Calculated properties

HSE06+BSE predicts that HgMoO4 (space group C2/c, no. 15) ([100] axis strained uniaxially by +2.4%) has an electron–hole binding energy of the lowest direct excitonic state of 0.550 eV and a RI at 589 nm (incl. excitons) of 2.428.

PET-OMat-S (machine-learned potential) gives double perovskite Ca3WO6 (+1.2% equibiaxial strain in (100)) a softest optical mode frequency at q = 0 (negative if unstable) of 77.26 cm-1.

PBEsol gives Al5As3Se3 (space group Pmm2) a bulk modulus of 48 GPa.

rev-vdW-DF2 predicts that CaPdTe (space group P-6m2, no. 187) has a formation energy per atom of -1.0 eV/atom.